* hexagonal MgCd2Se3(10-10) surface (P63mc), slab thickness = 3.8 Å: PBE surface energy per unit area 0.24 J/m²
* Fe2O3 (R-3c), (0001) surface, 4.4 Å film: PBE (remark: doubtful: it includes the strain energy of another functional's geometry) surface energy per unit area 1.18 J/m² [measured: Fe2O3 (haematite, R-3c): mean surface energy 1.357 J/m² (surface free energy in vacuo)]